DFT results

1. orthorhombic La2Ni8PtSi in #71: optB88-vdW (remark: doubtful: it includes the strain energy of another functional's geometry) ΔE_f -0.48 eV atom⁻¹
2. cubic NaSrSb in #216, fixed NaSrAs cell: DD-PBE0 calculated band gap 2.38 eV
3. monoclinic CuAlSSe in #9: SevenNet-0 (machine-learned potential) ΔE_f -0.73 eV atom⁻¹
4. wurtzite cadmium sulphide in #186, -2.25% uniaxial strain parallel to [1-100]: HISS+SOC calculated minimum direct energy gap 2.629 eV, total energy per atom referenced to zero strain 2.217 meV atom⁻¹, tension-positive uniaxial stress -1.215 GPa [measured: unstrained CdS (hexagonal, P63mc): band gap = 2.42 eV]
5. hexagonal AgAuAl2O4 in #187: DFT (PBEsol) ΔE_f -2.02 eV atom⁻¹
6. CuPt-ordered In0.5Ga0.5P, (10-10)-plane biaxial strain: +1%: GFN1-xTB (tight binding) average volume per atom 24.4 Å3/atom
7. cubic NbRhNi4 in #216: hybrid DFT (HSE06) D(E) averaged from about 0.4 eV below to about 0.4 eV above E_F 0.633 states/eV per atom
8. monoclinic TiSi4C5 in #8: DFT (r2SCAN) (remark: doubtful: it includes the strain energy of another functional's geometry) ΔE_f 0.53 eV atom⁻¹
9. rhombohedral Zr2Pt2GeSn in #160, fixed Ti2Pt2GeSn cell: DFT (LDA) calculated band gap 1.18 eV
10. tetragonal BaSrCa2Sb2O in #107, (001)-plane biaxial strain: -3.6%: hybrid DFT (HSE06) a-axis length 4.663 Å, cell parameter along the c axis 18.03 Å, theoretical density 4.784 g/cm³, mean distance to the closest neighbouring atom 2.799 Å, min. Ca–1NN distance 2.341 Å, distance from calcium to the furthest atom in its first coordination sphere 2.341 Å
11. V2CrFe in Fm-3m: DFT (LDA) D(E) averaged from about 0.2 eV below to about 0.2 eV above E_F 0.546 states/eV per atom, ⟨v_F⟩ 2.579 10⁵ m/s
12. orthorhombic VPd2 in #71, -2.4% axial strain along [001] at fixed cross-section: MEAM (force field) (remark: without LO-TO splitting) ω_max(Γ) 276 cm^-1
13. rhombohedral BaBi2Te4 in #166: DFT (LDA) ΔE_f -0.65 eV atom⁻¹
14. tetragonal La5TiAl2C2 in #139: DFT (r2SCAN) D(E) averaged from about 0.4 eV below to about 0.4 eV above E_F 0.655 states/eV per atom, highest Gamma-point phonon wavenumber of the calculated cell 518.4 cm^-1
15. LaAgCdSb2 in P3m1: DFT (r2SCAN) electron effective mass 0.31 mₑ
16. trigonal In2GaP2Sb in #156: hybrid DFT (HSE06) (remark: without LO-TO splitting) ω_max(Γ) 332 cm^-1